Simulation summary

crystal; space group; functional; K_0 [GPa]
C15 ScAl2; Fd-3m; r2SCAN; 95
Na2Tl10O5I2; C2/m; r2SCAN+rVV10; 22
layered perovskite LiLaTiO4; -; r2SCAN+rVV10; 129
monoclinic Li2GeN2; No. 14; r2SCAN+rVV10; 92